First-principles data

Task: estimate the HSE06 hybrid DFT result for Na3Sc3Ag6As4P2 (P321) (remark: doubtful: the step to a band edge, which was taken from another method's bands, may not hold here).
Answer: calculated bandgap energy 0.00 eV

Task: estimate the DFT (PBEsol) result for K2Te (Fm-3m).
Answer: calculated bandgap energy 2.08 eV

Q: What does DFT (PBE) give for Bi2Sb2Se3Te3 (010) (Cm) (6.3 Å film)?
A: The calculated bandgap energy is 0.71 eV.

Task: estimate the rev-vdW-DF2 result for rocksalt lanthanum antimonide (001) (Fm-3m) (9.8 Å film).
Answer: calculated bandgap energy 0.00 eV
When bulk LaSb (NaCl type, Fm-3m) is measured, the band gap is 0 eV (a metal, no gap).

Q: What does DFT-LDA give for ZrSnSSe3 (Cm)?
A: The calculated bandgap energy is 0.00 eV.

Q: What does PBE0 give for MgHg3O4 (P3m1) (remark: doubtful: the k-mesh, or the interpolation on it, may be too coarse)?
A: The calculated bandgap energy is 0.85 eV.

Task: estimate the HSE06 hybrid DFT result for an atomically thin sheet of Sb2Se2Te.
Answer: calculated bandgap energy 1.19 eV

Task: estimate the DFT (PBEsol) result for a film, in (100) orientation, of Cu3Si (tricopper silicide) (about 7 Å thick).
Answer: calculated bandgap energy 0.00 eV

Q: What does HSE06@PBE give for PbFCl-type BaFCl (100) (4.4 Å film)?
A: The calculated bandgap energy is 6.88 eV.

Task: estimate the HSE06 hybrid DFT result for YScAlN3 (11-20) (P3m1) (9.5 Å film).
Answer: calculated bandgap energy 2.01 eV

Q: What does PBE0@PBE give for wurtzite aluminum antimonide (10-10) (P63mc) (3.8 Å film)?
A: The calculated bandgap energy is 3.25 eV.
Measurements on bulk AlSb (phase not stated) find a band gap of 1.6 eV (indirect, conduction minimum at X).

Task: estimate the r2SCAN meta-GGA result for an atomically thin sheet of TiGaCl6 (R3) (2 layers).
Answer: calculated bandgap energy 0.32 eV

Task: estimate the HSE06@PBE result for Zn4Se2TeS (100) (I-42m) (14.2 Å film).
Answer: calculated bandgap energy 1.37 eV

Q: What does DFT (PBEsol) give for ordered In0.75Ga0.25Te (010) (P-1) (20.9 Å film)?
A: The calculated bandgap energy is 0.00 eV.

Q: What does PBE0@PBE give for Bi2Sb2SeSTe4 (Cm)?
A: The calculated bandgap energy is 1.04 eV.

Q: What does HSEsol give for cubic strontium titanate (Pm-3m)?
A: The calculated bandgap energy is 3.34 eV.
Experimentally, SrTiO3 (Pm-3m) has a band gap of 3.3 eV (perovskite).